Simulation summary

crystal, case, functional, remark, result
the gas-phase reaction SbI3 + HF → SbFI2 + HI, -, r2SCAN-D4//PBE0-D3(BJ), not checked against measurements, "reaction enthalpy change, ΔH_rxn (298 K) 33.6 kJ/mol"
bimolecular gas-phase abstraction step Br + Si2H6 → SiH3SiH2 + HBr, -, r2SCAN-D4//ωB97X-D3(BJ), -, enthalpy change from reactants to products at 298 K -9.9 kJ/mol
the gas-phase reaction AlH2(nPr) → AlH + C3H8, -, CCSD(T)//PBE0-D3(BJ), not checked against measurements, "reaction enthalpy change, ΔH_rxn (298 K) 99.6 kJ/mol"
gas-phase reaction GaMe2Et → GaHMe2 + C2H4, -, ωB97M-V//PBE0-D3(BJ), not checked against measurements, "reaction enthalpy change, ΔH_rxn (298 K) 110.5 kJ/mol; Gibbs free energy of reaction at 298 K and 1 bar 69 kJ/mol; Gibbs free energy of reaction at 500 K and 1 bar 39 kJ/mol; Gibbs free energy of reaction at 700 K and 1 bar 10 kJ/mol"
the gas-phase reaction AlH2(Me-amd) → AlH(CH3NC(CH2)NCH3) + H2, "Me-amd: N,N'-dimethylacetamidinate", ωB97M(2)//PBE0-D3(BJ), the same calculation in ωB97M-V missed its lab check, molar enthalpy of reaction at 298 K 157.7 kJ/mol
gas-phase reaction GaMe2(OiPr) + H2O → GaMe(OH)(OiPr) + CH4, -, r2SCAN-D4//PBE0-D3(BJ), not checked against measurements, "reaction enthalpy change, ΔH_rxn (298 K) -75.8 kJ/mol"
the gas-phase reaction Ca(Me-amd)2 + H2O → Ca(OH)(Me-amd) + HMe-amd, "Me-amd: N,N'-dimethylacetamidinato", CCSD(T)//PBE0-D3(BJ), not checked against measurements, "reaction enthalpy change, ΔH_rxn (298 K) 46.7 kJ/mol"
the gas-phase reaction Mo(OiPr)4 → MoH(OiPr)3 + Me2CO, -, ωB97M-V//PBE0-D3(BJ), not checked against measurements; a ground state's spin is unsure, "reaction enthalpy change, ΔH_rxn (298 K) 105.5 kJ/mol; Gibbs free energy of reaction at 298 K and 1 bar 48 kJ/mol; Gibbs free energy of reaction at 500 K and 1 bar 7 kJ/mol; Gibbs free energy of reaction at 700 K and 1 bar -34 kJ/mol"
gas-phase reaction ZrF4 → ZrF3 + F, -, RPBE//PBE0-D3(BJ), not checked against measurements, molar enthalpy of reaction at 298 K 637.9 kJ/mol
metathesis reaction Ta(CH3)3Cl2 + BH3 → TaH(CH3)3Cl + BH2Cl in the gas phase, -, ωB97M-V//ωB97X-D3(BJ), not checked against measurements, enthalpy change from reactants to products at 298 K 80.2 kJ/mol; free enthalpy of reaction ΔrG at 100 °C and 1 bar 71.4 kJ/mol; free enthalpy of reaction ΔrG at 200 °C and 1 bar 68.1 kJ/mol; free enthalpy of reaction ΔrG at 300 °C and 1 bar 64.6 kJ/mol; free enthalpy of reaction ΔrG at 400 °C and 1 bar 61.0 kJ/mol
the gas-phase reaction PBr3 + H2O → PBr2(OH) + HBr, -, r2SCAN-D4//PBE0-D3(BJ), not checked against measurements, "reaction enthalpy change, ΔH_rxn (298 K) -13.2 kJ/mol"
bimolecular gas-phase abstraction step H + Zn(C2H5)2 → Zn(CH3CH)(C2H5) + H2, -, PBE0-D3(BJ)//ωB97X-D3(BJ), -, enthalpy change from reactants to products at 298 K -31.8 kJ/mol
gas-phase reaction Ge(dmamp)2 + NH3 → Ge(NH2)(dmamp) + Hdmamp, dmamp: 1-dimethylamino-2-methyl-2-propoxo, PBE0-D3(BJ), not checked against measurements, "reaction enthalpy change, ΔH_rxn (298 K) 60.1 kJ/mol; ΔrS(298 K, 1 bar) 59 J/(mol K)"
gas-phase reaction CH2CHCHCCH2 → CH2CHCCCH2 + H, -, rev-vdW-DF2//PBE0-D3(BJ), not checked against measurements, molar enthalpy of reaction at 298 K 350.8 kJ/mol
the gas-phase reaction Al(CH3CH(CH2)CH3)2Cp → Al(CH3CH(CH2)CH3)Cp + CH3CH(CH2)CH3, -, CCSD(T)//PBE0-D3(BJ), not checked against measurements, molar enthalpy of reaction at 298 K 308.6 kJ/mol
ligand-exchange reaction CpNi(allyl) + AlH3 → CpNiH + AlH2(CH2CHCH2) in the gas phase, -, ωB97M-V//ωB97X-D3(BJ), not checked against measurements, enthalpy change from reactants to products at 298 K 69.2 kJ/mol; free enthalpy of reaction ΔrG at 100 °C and 1 bar 47.1 kJ/mol; free enthalpy of reaction ΔrG at 200 °C and 1 bar 41.0 kJ/mol; free enthalpy of reaction ΔrG at 300 °C and 1 bar 34.8 kJ/mol; free enthalpy of reaction ΔrG at 400 °C and 1 bar 28.5 kJ/mol
gas-phase formation of SiHI2OCHO and H2 from SiH2I2 and HCOOH by protonolysis, -, ωB97M-V//ωB97X-D3(BJ), -, enthalpy change from reactants to products at 298 K -71.1 kJ/mol; free enthalpy of reaction ΔrG at 100 °C and 1 bar -52.9 kJ/mol; free enthalpy of reaction ΔrG at 200 °C and 1 bar -48.0 kJ/mol; free enthalpy of reaction ΔrG at 300 °C and 1 bar -43.4 kJ/mol; free enthalpy of reaction ΔrG at 400 °C and 1 bar -39.0 kJ/mol
gas-phase reaction YCl3 + H2O → YCl2(OH) + HCl, -, r2SCAN-D4//PBE0-D3(BJ), not checked against measurements, "reaction enthalpy change, ΔH_rxn (298 K) 38.1 kJ/mol"
bimolecular gas-phase abstraction step H + WBr5 → WBr4 + HBr, -, r2SCAN-D4//ωB97X-D3(BJ), the same calculation in ωB97M-V missed its lab check on transition metals' reaction enthalpies; strong spin-orbit coupling is left out, enthalpy change from reactants to products at 298 K -170.1 kJ/mol
gas-phase reaction SiCl3(CH2CH2CH3) + cyclo[NHSiH2NHSiH2] → SiCl2(CH2CH2CH3)(cyclo[NSiH2NHSiH2]) + HCl, second reactant: a molecular model of a silazane ring of two Si; surface modeled: silicon nitride, PW6B95-D3(BJ)//ωB97X-D3(BJ), not checked against measurements; a structure keeps a stray imaginary mode, enthalpy change from reactants to products at 298 K -0.4 kJ/mol
the gas-phase reaction Si3H8 → Si2H6 + SiH2, -, ωB97M(2)//PBE0-D3(BJ), not checked against measurements, molar enthalpy of reaction at 298 K 227.5 kJ/mol
gas-phase reaction Al(CH3CH(CH3)O)(CH3)2 + cyclo[OSiH2OSiH2OSiH2] → Al(OSiH2OSiH2OSiH2OCH(CH3)2)(CH3)2, second reactant: a molecular model of a siloxane ring of three Si; surface modeled: silica, ωB97M-V//ωB97X-D3(BJ), "not checked against measurements; the new group bends back onto the metal, which a surface may not allow; the bond is only partly broken in the product", enthalpy change from reactants to products at 298 K -125.2 kJ/mol; free enthalpy of reaction ΔrG at 100 °C and 1 bar -48.2 kJ/mol; free enthalpy of reaction ΔrG at 200 °C and 1 bar -28.4 kJ/mol; free enthalpy of reaction ΔrG at 300 °C and 1 bar -9.1 kJ/mol; free enthalpy of reaction ΔrG at 400 °C and 1 bar 9.9 kJ/mol
the gas-phase reaction TeH(OtBu) → TeH(OH) + Me2C=CH2, -, PBE0-D3(BJ), not checked against measurements, "reaction enthalpy change, ΔH_rxn (298 K) 71.9 kJ/mol; ΔrS(298 K, 1 bar) 176 J/(mol K)"
homogeneous gas reaction TaF5 + SiCl2 → Ta(SiCl2F)F4 (bond insertion), -, ωB97M-V//ωB97X-D3(BJ), this method missed its lab check on transition metals' reaction enthalpies, enthalpy change from reactants to products at 298 K -91.4 kJ/mol; free enthalpy of reaction ΔrG at 100 °C and 1 bar -34.8 kJ/mol; free enthalpy of reaction ΔrG at 200 °C and 1 bar -18.7 kJ/mol; free enthalpy of reaction ΔrG at 300 °C and 1 bar -2.6 kJ/mol; free enthalpy of reaction ΔrG at 400 °C and 1 bar 13.4 kJ/mol
gas-phase formation of Cu(CH3O) and HI from CuI and CH3OH by protonolysis, -, r2SCAN-D4//ωB97X-D3(BJ), the same calculation in ωB97M-V missed its lab check on transition metals' reaction enthalpies, enthalpy change from reactants to products at 298 K 156.7 kJ/mol
gas-phase ligand exchange RhCp(CO)2 + Al(CH3)3 → Rh(CH3)(CO)2 + Al(CH3)2Cp, -, PBE0-D3(BJ)//ωB97X-D3(BJ), not checked against measurements, enthalpy change from reactants to products at 298 K 147.1 kJ/mol
gas-phase reaction Al(CH3CH(CH2)CH3)2(acac) → AlH(CH3CH(CH2)CH3)(acac) + CH3C(CH2)CH3, acac: acetylacetonate, ωB97M-V//PBE0-D3(BJ), this method missed its lab check, molar enthalpy of reaction at 298 K 107.4 kJ/mol
the gas-phase reaction CH3CHNC(CH3)NC(CH2)CH3 → CH3CHNC(CH3)NH + CH2CCH2, -, r2SCAN+rVV10//PBE0-D3(BJ), not checked against measurements, molar enthalpy of reaction at 298 K 142.9 kJ/mol
gas-phase reaction Al(C2H5)Cl2 → AlHCl2 + C2H4, -, r2SCAN-D4//PBE0-D3(BJ), the same calculation in ωB97M-V missed its lab check, molar enthalpy of reaction at 298 K 136.7 kJ/mol
gas-phase reaction CoI2 + SiH4 → CoHI + SiH3I, -, PBE0-D3(BJ), not checked against measurements; spin-orbit coupling is treated only roughly, "reaction enthalpy change, ΔH_rxn (298 K) 100.4 kJ/mol; ΔrS(298 K, 1 bar) 33 J/(mol K)"
gas-phase reaction SiH3(NH2) → SiH2 + NH3, -, ωB97M-V//PBE0-D3(BJ), not checked against measurements, "reaction enthalpy change, ΔH_rxn (298 K) 265.4 kJ/mol; Gibbs free energy of reaction at 298 K and 1 bar 225 kJ/mol; Gibbs free energy of reaction at 500 K and 1 bar 198 kJ/mol; Gibbs free energy of reaction at 700 K and 1 bar 171 kJ/mol"
gas-phase ligand exchange Pt(acac)2 + AlH(CH3)2 → PtH(acac) + Al(acac)(CH3)2, acac: acetylacetonate, PW6B95-D3(BJ)//ωB97X-D3(BJ), not checked against measurements, enthalpy change from reactants to products at 298 K -98.5 kJ/mol